## diamond cubic Si (Fd-3m), Ge on Si's site next to interstitial C, charge 0, Cs symmetry, local vibrational mode: the 2nd highest of 2, mainly a stretch of Si-C
r2SCAN results
harmonic wavenumber: 942 cm-1
harmonic wavenumber (64-site cell, one k-point): 938 cm-1
harmonic wavenumber (¹³C in place of ¹²C at the defect's C): 914 cm-1
harmonic wavenumber (³⁰Si in place of ²⁸Si at a Si 1.73 Å from the defect's C): 935 cm-1

## low quartz (SiO2), Na_i–C_Si complex, charge 0, C1 symmetry, local vibrational mode: the highest of 2, mainly a stretch of O-C
PBEsol at r²SCAN's lattice results
remark: its lab check passed, but had no case like this
harmonic wavenumber: 1338 cm-1

## β-Si3N4(0001) with NH2 and NH coverages of 6.0 and 6.0 nm⁻², band of the scissor of NH2 bonded to Si (2 modes per cell) at the reacting site before the step N-H* + SiMe3Cl → N-SiMe2Cl* + CH4, 1.5 nm² cell
r²SCAN+rVV10 results
remark: such values missed their lab check in r2SCAN+rVV10
harmonic wavenumber (intensity-weighted mean): 1528 cm-1
harmonic wavenumber with D in place of H: 1143 cm-1

## fluorinated monoclinic HfO2(-111), with 18.3 F per nm², band of the Hf-F stretch of F bonded to three Hf (mixed with the skeletal bend at Hf bonded to five F and four O; skeletal bend at Hf bonded to four F and three O; 5 modes per cell), 1.3 nm² cell
rev-vdW-DF2 results
remark: such values missed their lab check in r2SCAN+rVV10; less sure, as it couples to atoms that were held
harmonic wavenumber (intensity-weighted mean): 368 cm-1